Simulation summary

At the DFT (PBEsol) level, the band of the symmetric C-H stretch of CH3 bonded to N (one mode per cell) at the reacting site after the step O-H* + (O)2Hf(NEtMe)2* → (O)3Hf(NEtMe)* + HNEtMe (earlier: Hf(NEtMe)4 binds at O-H and loses NEtMe as HNEtMe, then the grafted group loses NEtMe as HNEtMe to another O-H) on OH-terminated amorphous SiO2 (4.1 OH nm⁻²) (cell covering 1.5 square nanometres) (remark: not checked against measurements; one small patch, and a learned potential made the glass; the product may have lower forms) shows an IR intensity per cell from the dynamic dipole normal to the surface of 40 km/mol.
At the r²SCAN+rVV10 level, the band of the antisymmetric Ge-H stretch of GeH3 bonded to Si (2 modes per cell) at the reacting site after the step GeH4(g) → GeH3* + H* (at the two atoms of one dimer (bare Si and bare Si)) on bare silicon (001) surface with a 2×1 reconstruction (cell covering 2.4 square nanometres) (remark: not checked against measurements; the product may have lower forms) shows an IR intensity per cell from the dynamic dipole normal to the surface of 17 km/mol.